Calculated properties

Within HSE06 on r²SCAN geometries, the recoil ejection of H from the surface of Si(111), with one CH3 on each top Si atom (kick along the outward normal to the H atom, which has 1 H-C bond to the surface and is outermost, 1.15 nm² cell at 0 K) (remark: the same calculation in r2SCAN missed its lab check on differences between elements' cohesive energies) is found to have a frozen-atom removal energy (to take neutral H far away with every atom frozen) of 4.71 eV.